Simulation summary

We ran LDA on polar orthorhombic HfO$_2$ (space group Pca2_1) with 3.12% of the cations replaced by Al and 1.56% of the anions replaced by F (fully relaxed, single Hf$_{31}$AlO$_{63}$F SQS) (remark: not checked against measurements) and found that its computed band gap (counting any defect levels) is 4.35 eV.
We ran RPA+rSE@PBEsol//r2SCAN+rVV10 on clean p(2×2) Ge(100) with tilted (buckled) surface dimers and adsorbed HfCl$_4$ (non-dissociative adsorption, θ = 0.78 nm⁻²) (remark: not checked against measurements) and found that its adsorption energy (negative if bound) is -1.29 eV.
We ran r2SCAN + transition-state theory on amorphous InGaZnO$_4$ with an O vacancy (N = 168 atoms, sample 8) (remark: a learned potential made the glass; not checked against measurements; corrected for the glass's own relaxation; a lower path may be missing) and found that its activation energy of the defect's diffusivity (charge +2, 100 to 400 °C) is 1.26 eV and its log10 of the diffusivity's Arrhenius prefactor in cm²/s (charge +2, 100 to 400 °C) is -1.8.
When gaseous Fe(allyl)⁻ (quintet, anion of: (allyl)iron) is calculated with B2GP-PLYP-D3(BJ)//ωB97X-D3(BJ) (remark: the triplet is spin-contaminated, so the true gap may differ much; an electronic state is unsure), the electronic energy of the triplet relative to the quintet is -0.01 eV.
We ran HSE06+D3(BJ)//r2SCAN+rVV10 on an Ag_2 cluster adsorbed on the α-cristobalite SiO$_2$(101) surface at a coverage of 4.9 single silanols/nm² (minimum-energy configuration found, non-reacted with the surface) (remark: the same calculation in r2SCAN+rVV10 missed its lab check) and found that its binding energy per atom against isolated adatoms (positive if bound) is 0.92 eV, its energy to detach one atom as an isolated adatom is 1.85 eV and its binding energy per atom against free atoms (positive if bound) is 1.22 eV.
We ran dielectric-dependent range-separated hybrid r2SCAN on Ti adatom on free-standing monolayer 2H-WTe$_2$ (remark: a charge is only barely stable) and found that its most stable charge with Fermi level in mid gap is 0.00 e, its highest stable charge is 2 e and its lowest stable charge is 0.00 e.
We ran HISS on Cu on the Hf site in monoclinic hafnium oxide in #14 (N↑ − N↓ equivalent to 1 μB at q = 0 and 2 μB at q = -1, higher-lying local minimum at q = 0) (remark: the same atoms are lower as another defect; may be a broken-symmetry spin state; the spin is unsure; such values missed their lab check) and found that its emission width at 0 K (electron capture at charge 0) is 0.55 eV.
We ran RPBE ΔSCF on r2SCAN+rVV10 geometries on a surface Al atom (bonded to 6 Ru and 4 Al, and to Cl of the adsorbate; level with the adsorbate-free surface's top heavy atom) beside reacted AlMe2Cl (split into C2H6Al (on Ru) and Cl (on Al and Ru)) on clean RuAl(110) surface (coverage = 1.00/nm2) (remark: its lab check passed, but had no case like this; its calibration, in a metal, may not carry over; other products may be lower) and found that its core-level Al 2p3/2 binding energy (from the Fermi level, calibrated to one measured line) is 72.46 eV.
We ran r2SCAN + Boltzmann transport with a constant mean free path on the lutetium rhodium carbide LuRh$_3$C in #221 (geometry optimized at the r²SCAN level) (remark: this method missed its lab check; the mean Hall coefficient's sign depends on the scattering that is assumed; the bands' parts of the mean Hall coefficient nearly cancel, so unequal scattering could change even its sign) and found that its ordinary weak-field Hall coefficient at 295 K (negative if electron-like) is -15.5 ×10⁻¹⁰ m³/C.
We ran PBEsol on rescaled r2SCAN geometries on a free-standing 0.94 nm thick (10-10) film of Ru in P63/mmc (8 atomic layers, both faces Ru-terminated and cut 0.78 Å above the next layer, 300 K, current along [0001]) (remark: not checked against measurements; functionals differ widely on its moments) and found that its ballistic conductance per width is 15.5 G₀/nm, its ballistic conductance per cross-sectional area is 1.29 ×10¹⁵ S/m², its ratio to the bulk's ballistic conductance per area is 0.762 and its ratio to the bulk's conductivity (at the same constant relaxation time) is 0.414.
When the gas-phase dissociative ionization e⁻ + TiCpCl2 → TiCpCl + Cl⁺ + 2 e⁻ is calculated with CCSD(T)//ωB97X-D3(BJ) (remark: not checked against measurements), the thermochemical threshold energy at 0 K is 17.46 eV.
When the reaction Al(EtCp)(CH3)* → Al(EtCp)* + CH3* on Al/Ni-terminated NiAl(110) is calculated with optB88-vdW//rev-vdW-DF2 (remark: the same calculation in rev-vdW-DF2 missed its lab check), the activation barrier from the adsorbed reactant is 0.33 eV.